First-principles data

TPSS gives LaIn2Sn (P4/mmm) (+0.5% biaxial strain in the (110) plane) (remark: doubtful: the k-mesh, or the interpolation on it, may be too coarse) a N(E) within ~0.2 eV of E_F of 0.629 states/eV per atom and an average electron speed at the Fermi level of 4.899 10⁵ m/s. r2SCAN meta-GGA gives monoclinic ordered Hg0.5Zn0.5S (Cm) (+3% [010] uniaxial strain) a calculated energy gap of 1.0 eV.